crystal, space group, case, functional, result
B2AsSb, R3m, on the lattice of B2PSb, DFT-r2SCAN, computed lowest direct bandgap 1.583 eV
Ba₂Ag₄InPb₃, P4̄m2, -, HSE03, average DOS within approximately ±0.2 eV of the Fermi level 0.482 states/eV per atom